{"compound": "Sn3TeS6", "space_group": "C2", "system": "(001) surface", "method": "r²SCAN+rVV10", "surface formation energy [J/m2]": 0.09}
{"compound": "scandium cadmium oxide (Sc3CdO)", "space_group": "No. 221", "system": "spin-orbit: if heavy", "method": "r2SCAN", "electrical resistivity of a square nanowire 8 nm wide at 300 K (r2SCAN, with any SOC correction) [μΩ-cm]": 36.4}
{"compound": "tetragonal scheelite bismuth vanadate", "method": "DD-r²SCANH with spin-orbit coupling", "Eg^dir − Eg (DD-r2SCANH) [eV]": 0.08}
{"compound": "thiospinel Rh2CoS4", "space_group": "No. 227", "method": "r²SCAN+rVV10", "mass per unit volume [g cm⁻³]": 5.58, "energy relative to the most stable decomposition products [meV atom⁻¹]": -4, "cohesive energy [eV atom⁻¹]": 4.75}
{"compound": "yttrium titanium osmium oxide (YTiOsO6)", "space_group": "No. 149", "method": "HSE06", "net magnetic moment μ [Bohr magnetons per atom]": 0.00}
{"compound": "nickel(II) sulfide (NiS)", "space_group": "No. 198", "observed": "NiS (phase not stated): bulk modulus 156 GPa", "method": "r²SCAN, Reuss's bound at 300 K", "r2SCAN Reuss-averaged bulk modulus at 300 K [GPa]": 77.2}
{"compound": "Ba2WO6", "space_group": "No. 14", "method": "r²SCAN+rVV10", "mass per unit volume [g cm⁻³]": 5.74, "energy relative to the most stable decomposition products [meV atom⁻¹]": 96, "cohesive energy [eV atom⁻¹]": 5.92}
{"compound": "Hf3Sc2Si3C", "space_group": "No. 193", "method": "r²SCAN, with independent particles", "extinction coefficient κ of the film at a wavelength of 365 nm": 2.60, "n (film, λ = 365 nm)": 2.45}